Simulation summary

The (100) surface of HgP2 (Pna21) (9.8 Å film) was studied in GAM (remark: doubtful: it includes the strain energy of another functional's geometry), where its specific surface energy equals 0.28 J m⁻².
Within HSE06, Bi on the As site (site 1 of 3) in Ga₄NAs₃ (Pm, no. 6) (substituted fraction x = 1/12) is found to have a calculated energy gap between occupied and unoccupied states of 0.153 eV.
stannous sulfide(001) (P2₁2₁2₁, no. 19) (film 19.4 angstroms in thickness) was studied in PBEsol, where its electron affinity equals 3.84 eV. Measurements on SnS (Pnma) find an electron affinity of 3.65 eV (single crystal, 300 K, XPS and IPES).
Within r2SCAN, Sc₆As₂PSb₃ (C2/m, no. 12) is found to have a ΔEf of -1.37 eV per atom.